First-principles data

GGA-PBEsol gives CuAgCdGeS₂Te₂ [P1] a volume per atom of 24.7 Å³/atom.
MACE-MPA-0 (machine-learned potential) predicts that Si2CGe [Fmm2] has a volume per atom of 16.2 Å³/atom.
HSE predicts that Al₄PAs₂Sb [P4̄2m] (with the lattice vectors of Ga₄PAs₂Sb) has a calculated direct gap Eg,dir of 1.247 eV.
SCAN+rVV10 predicts that Sb₃Se₂ [I4/mmm] has a heat of formation of 0.18 eV atom⁻¹.
PET-OMat-S (machine-learned potential) gives Hf3Ti3Fe4Ni2 [I4/mmm] a modulus of rigidity (Hill average) of 40.33 GPa, an aggregate Young's modulus Y (VRH) of 111.4 GPa, a maximum zone-centre vibrational frequency of the computational cell of 248.5 cm^-1, an alloy formation enthalpy from the P4/mmm parent compounds Hf₃Fe₂Ni and Ti₃Fe₂Ni of 24.12 meV/atom, a Voigt-Reuss-Hill Poisson ratio ν_VRH of 0.381 and a longitudinal wave speed cL in a polycrystal of 4.635 km s⁻¹.
HSE predicts that InGaB2N4 [I-42m] (+1.6% biaxial strain in the (110) plane) has a calculated band-gap energy of 2.97 eV.
r2SCAN+rVV10+SOC predicts that CoGe [Pnma] (-2% biaxial strain in the (010) plane) has a volume per atom of 12.7 Å³/atom.
HSE predicts that RhNiZn₂ [P4/mmm] has a heat of formation of -0.44 eV atom⁻¹.
DFT-LDA gives NiGaAl [F4̄3m] (remark: without LO-TO splitting) a top zone-centre optical mode of 297 cm^-1.
GGA-PBEsol predicts that In₃BiTe₄ [I4/mmm] has a compression modulus of 45 GPa.
GGA-PBEsol predicts that Sc₄Al₃ [P6/mmm] has a second-order elastic constant C33 of 115.9 GPa, a second-order elastic constant C44 of 39.15 GPa, a Voigt-Reuss-Hill Poisson ratio ν_VRH of 0.256, a longitudinal wave speed cL in a polycrystal of 6.585 km s⁻¹, a polycrystalline transverse sound velocity of 3.771 km s⁻¹ and a Debye characteristic temperature from elastic data of 461.4 K.
rev-vdW-DF2 predicts that ZrSnS₄ [P3̄m1] (superlattice with a 1 + 1 repeat) (remark: doubtful: two programs disagree under rev-vdW-DF2) has a phonon thermal conductivity along the c-axis at 300 K of 1.906 W/m-K.